First-principles data

| crystal | symmetry | case | method | remark | result |
|---|---|---|---|---|---|
| alpha-quartz SiO₂ | P3₂21 | C–K defect pair (C_O–Kᵢ), μ_tot(q = +1) = 2 μB, μ_tot(q = 0) = 1 μB, q = 0 in a metastable atomic configuration | HSE06 | - | mass-weighted displacement ΔQ between charge states +1 and 0 2.78 amu^½ Å; max. atomic displacement, +1/0 0.21 Å |
| hexagonal La2O3 | P-3m1 | C on O's site, net spin 1 μB at charge +3 and 2 μB at charge +2, in a metastable form at charge +3 | r²SCAN | one charge is never the lowest (negative U) | mass-weighted displacement ΔQ between charge states +3 and +2 3.08 amu^½ Å; max. atomic displacement, +3/+2 0.14 Å |
| theta-Al₂O₃ | C2/m | N atom occupying an O lattice site (N_O), on O bonded to 4 Al at 1.93 Å on average, magnetization 1 μB per cell at charge 0 and 0 μB per cell at charge -1, not the lowest-energy form at charge 0 | HISS | - | mass-weighted displacement ΔQ between charge states 0 and -1 1.90 amu^½ Å; max. atomic displacement, 0/-1 0.20 Å |
| wurtzite AlN | P63mc | Sb on N's site, net spin 1 μB at charge +5 and 0 μB at charge +4, in a metastable form at charge +4 | HSE06 | one charge is never the lowest (negative U); the spin is unsure; an unsure charge correction | mass-weighted displacement ΔQ between charge states +5 and +4 6.58 amu^½ Å; max. atomic displacement, +5/+4 0.59 Å |
| cubic In₂O₃ | - | F–vacancy defect pair (F_O–V_In), 6-fold O-coordinated In site, mean distance 2.19 Å, total magnetic moment 1 μB for q = -1 and 0 μB for q = -2 | r²SCAN | one charge is never the lowest (negative U) | mass-weighted displacement ΔQ between charge states -1 and -2 2.58 amu^½ Å; max. atomic displacement, -1/-2 0.14 Å |
| ordered Hf₀.₅Zr₀.₅O₂ | Pc | W–H defect pair (W_Hf–Hᵢ), μ_tot(q = -2) = 1 μB, μ_tot(q = -3) = 0 μB, q = -3 in a metastable atomic configuration | HISS | - | mass-weighted displacement ΔQ between charge states -2 and -3 2.48 amu^½ Å; max. atomic displacement, -2/-3 0.17 Å |
| monoclinic HfO₂ | - | N–N defect pair (N_O–N_O), on O bonded to 3 Hf at 2.08 Å on average and O bonded to 3 Hf at 2.08 Å on average, magnetization 1 μB per cell at charge +3 and 2 μB per cell at charge +2, not the lowest-energy form at charge +2 | HISS | it has rearranged away from the named sites | mass-weighted displacement ΔQ between charge states +3 and +2 3.03 amu^½ Å; max. atomic displacement, +3/+2 0.35 Å |
| β-Si₃N₄ | - | vacancy–H defect pair (V_Si–Hᵢ), μ_tot(q = -1) = 0 μB, μ_tot(q = -2) = 1 μB, q = -1 in a metastable atomic configuration | HISS | one charge is never the lowest (negative U) | mass-weighted displacement ΔQ between charge states -1 and -2 1.24 amu^½ Å; max. atomic displacement, -1/-2 0.25 Å |